| compound | case | theory | remark | result |
|---|---|---|---|---|
| NI2 + I⁻ channel of DEA to gaseous NI3 | - | ωB97M-V//ωB97X-D3(BJ) | not checked against measurements | thermochemical threshold energy at 0 K -1.98 eV |
| pristine Mo(110) | MoCl5 adsorbed on a full inhibitor layer of bis(dimethylamino)dimethylsilane (bound by SiMe2(NMe2)2 → SiC6H17N2* + ½ H2; 2.0 per nm²), less one molecule per cell,, 1.54 nm² cell | rev-vdW-DF2//r²SCAN+rVV10 | not checked against measurements; its electronic state is in doubt; the inhibitors move aside, over an unknown barrier | molecular adsorption energy (negative if bound) -6.37 eV |
| third intermediate in the aqueous cleavage of the Si-O bond of Si(OH)3-OH by H2O2 (keeping its O-O bond) | 3 further explicit waters, etchant at 1 mol/L, associative path; at this point: adduct | ωB97M-V/SMD//B3LYP-D4 | - | Si-O Wiberg bond order (bond to the leaving group) 0.37; intrinsic atomic orbital charge on the central Si 1.88 e; intrinsic atomic orbital charge on the leaving O -0.70 e |
| amorphous TiO2 with 4.1 OH/nm² | MoO2Cl2 adsorbed on a full inhibitor layer of butanethiol (bound by BuSH + OH* → C4H9S* + H2O; 2.7 per nm²), less one molecule per cell,, 1.46 nm² cell | transition-state theory on rev-vdW-DF2//r²SCAN+rVV10 | not checked against measurements; one patch of a glass that a learned potential made; with estimated vibrations | Arrhenius activation energy of molecular desorption (400 °C) 1.24 eV; log10 of the rate constant of molecular desorption in s⁻¹ (250 °C) 5.9; log10 of the rate constant of molecular desorption in s⁻¹ (400 °C) 8.6; log10 of the rate constant of molecular desorption in s⁻¹ (550 °C) 10.3 |